Calculated properties

rev-vdW-DF2 gives atomic Cl adsorbed on Co/Si-terminated CoSi(100) precovered with 8.5 Cl per nm² (1.17 nm² cell) (remark: the surface itself rearranges; the layer rearranges into a higher form than its reference, and a lower one may exist) a shortest bond from adsorbate Cl to surface Si of 2.23 Å and a shortest bond from adsorbate Cl to surface Co of 2.30 Å. DFT (r2SCAN) predicts that an In atom (bonded to 5 O; 3.97 Å from the defect) at an O vacancy holding one H (charge -1; as H on metal; the missing O was bonded to 2 In and 2 Zn; nearest metals Zn at 2.1 Å, In at 2.2 Å, In at 2.3 Å, Zn at 2.3 Å and Ga at 3.4 Å) in amorphous InGaZnO4 of low density (5.24 g/cm³) (remark: not checked against measurements; a learned potential made the glass; it may ionize in a larger cell; metals trap two of the electrons, and in HSE06 such forms are almost never as stable as charge +1; without the cell's charged background, about 0.2 eV higher per unit of positive charge; with the core hole its sign may differ) has an initial-state In 1s binding-energy shift (relative to its element's mean in the defect-free film) of 0.21 eV and an initial-state In 1s binding-energy shift (relative to the same atom without the defect) of -0.14 eV. rev-vdW-DF2//r²SCAN+rVV10 predicts that the etch step *Sr + *OH + HF(g) → *Sr-F + H2O(g) (HF turning OH into H2O, with its F going to Sr; once the site has reacted with 1 HF) on tetragonal SrTiO3(001) exposing a bare SrO surface plane (1.21 nm² cell) (remark: not checked against measurements; a higher saddle may lie on the way; a lower path may exist; the saddle covers only a later part of the step) has an activation barrier (from the start of the path) of 0.22 eV, a transition-state energy (relative to the separated reactants) of -1.01 eV and an overall barrier (largest rise from any state to a later one, desorption included) of 0.94 eV. DFT (r2SCAN) predicts that an O atom (bonded to 1 In, 1 Ga and 1 Zn; 3.86 Å from the defect) at an O vacancy holding one H (charge +1; as H on metal; the missing O was bonded to 1 In, 1 Ga and 1 Zn; nearest metals Ga at 1.6 Å, In at 2.1 Å, Zn at 2.4 Å, Zn at 3.2 Å and Zn at 3.3 Å) in amorphous In-Ga-Zn oxide (In:Ga:Zn = 1:1:2) (remark: such values missed their lab check; a learned potential made the glass) has a quadrupole coupling C_Q of ¹⁷O of 4.23 MHz and a field-gradient asymmetry η of 0.75.